First-principles data

Task: estimate the AM05 result for a sheet of VReS4 (-2% biaxial strain in its plane).
Answer: electron affinity 4.32 eV

Task: estimate the MACE-MPA-0 (machine-learned potential) result for La2SbO2 (space group I4/mmm).
Answer: volume 22.9 Å³ per atom

Q: What does DFT-PBE give for the chromium iron nickel phosphide CrFeNi2P2 (space group P-62m)?
A: The density of states within about 0.4 eV of the Fermi level is 0.777 states/eV per atom, the spin polarisation near the Fermi level is -19.86 % and the largest spin moment on one atom is 1.741 μB.

Q: What does SevenNet-l3i5 (machine-learned potential) give for GaAl7N8 (space group P3m1) (-0.75% biaxial strain in the (0001) plane)?
A: The energy relative to the unstrained cell is 1.670 meV/atom and the mean in-plane stress, positive in tension is -3.359 GPa.

Q: What does hybrid DFT (HSE06) give for beta-GeTe (remark: doubtful: the step to a band edge, which was taken from another method's bands, may not hold here)?
A: The calculated smallest direct gap is 0.311 eV.

Task: estimate the HSE06@PBE result for NaLiB2O4 (space group I-4) (-2.4% uniaxial deformation along [110]).
Answer: calculated band gap 8.58 eV

Q: What does DFT-PBEsol give for the tin strontium titanium oxide SnSrTi2O6 (space group Fm-3m)?
A: The formation energy is -2.79 eV per atom.

Q: What does GFN1-xTB (tight binding) give for SnSi3Ge4 (space group P-4m2) (+0.8% uniaxial strain along [001]) (remark: doubtful: the gap is so narrow that the bands may be inverted)?
A: The mean electron effective mass is 0.24 electron masses.